DD-r2SCANH predicts that cubic TaIrSi [F-43m] has a computed band gap of 1.30 eV.
TASK gives monoclinic K₂SrPb₂Se₄ [C2/m] a computed band gap of 1.95 eV.
HSE06 gives hexagonal GeSb₄Te₇ [P-3m1] (+2.4% uniaxial strain along [1-100], other dimensions held) a computed band gap of 0.50 eV. Experiment gives GeSb4Te7 (amorphous) an optical gap of 0.5 eV (film, optical transmission).
optB88-vdW predicts that tetragonal BaAu₃Ge [I4mm] has a computed band gap of 0.00 eV.
LDA gives trigonal WHfSe₃Te [P3m1] (on the lattice of WTiSe3Te) a computed band gap of 0.00 eV.
PBEsol predicts that tetragonal ZrV [P4/nmm] has a computed band gap of 0.00 eV.
SOGGA gives tetragonal K₂GeMoN₄ [I-4] a computed band gap of 2.05 eV.
HSE06 gives NaGaSn [P63/mmc] a computed band gap of 0.40 eV.
HISS gives tetragonal SrMn₂C₂ [I4/mmm] a computed band gap of 0.00 eV.
HSE06 predicts that monoclinic LaYSc₂Ge₂O₁₀ [C2] has a computed band gap of 5.53 eV.
GW (G0W0 from HSE06) predicts that orthorhombic PbTi₂O₅ [Pmmn] (on the lattice of CaTi2O5) has a computed band gap of 4.50 eV.
PBEsol+DMFT gives monoclinic Sr₄ZnCuO₆ [C2/m] a computed band gap of 2.21 eV.
HSE06+D3(BJ) predicts that monoclinic In₂Ga₂S₃Se [Cm] (+3% biaxial strain in the (100) plane, other dimensions held) has a computed band gap of 1.29 eV.
HSE12s predicts that tetragonal CoPdSi [P4/nmm] has a computed band gap of 0.00 eV.
PBEsol gives tetragonal Ti₃W₂V [P4/mmm] (remark: not the ground state; doubtful) a computed band gap of 0.00 eV.
evGW0@r2SCAN predicts that β-KrF₂ [P4₂/mnm] has a computed band gap of 7.84 eV.
PBEsol+SOC predicts that tetragonal Ru₂Ni₃Ag [P4/mmm] has a computed band gap of 0.00 eV.
LAK gives orthorhombic Fr₂RbBiH₃F₃ [Fmm2] a computed band gap of 2.33 eV.
HSE06 gives Sr4ZnCdBi4 [Cm] (+3.6% biaxial strain in the (001) plane) a computed band gap of 0.28 eV.
HSE06 predicts that tetragonal In₄AsPSb₂ [I-4] (+2% uniaxial strain along [001], other dimensions held) has a computed band gap of 0.39 eV.
PBEsol+SOC gives rhombohedral PbSc₂RuO₆ [R3] (+2% biaxial strain in the (0001) plane) a computed band gap of 0.00 eV.
DD-RSH-CAM gives tetragonal Fr₂AsOF₅ [I4mm] a computed band gap of 8.77 eV.
r2SCAN gives Ba6InGaO10 [I-42m] (+3% biaxial strain in the (001) plane) a computed band gap of 0.00 eV.
HISS gives monoclinic ZnPb₂I₆ [C2/m] a computed band gap of 2.84 eV.
DD-r2SCANH gives orthorhombic AlB₂N₃ [Imm2] (at 5 GPa) a computed band gap of 5.21 eV.
N12-SX predicts that monoclinic SnPtS₂TeSe [C2/m] (+1.2% uniaxial strain along [010]) has a computed band gap of 1.13 eV.
LDA predicts that orthorhombic GaAl₃PAs₃ [Amm2] (-3% biaxial strain in the (001) plane) has a computed band gap of 1.01 eV.
r2SCAN predicts that monoclinic Li₃AgSn₂O₆ [P2₁] has a computed band gap of 0.74 eV.
HSE06 predicts that BaScAgS2Se [Cmcm] (at 3 GPa) has a computed band gap of 1.92 eV.
DD-r2SCANH gives tetragonal ScPbO₂Cl [I4mm] a computed band gap of 5.04 eV.
HSE06 predicts that orthorhombic Cd₃S₂Se [Cmc2₁] has a computed band gap of 1.95 eV.
rSCAN gives Fe3Rh [Pm-3m] (remark: not the ground state) a computed band gap of 0.00 eV.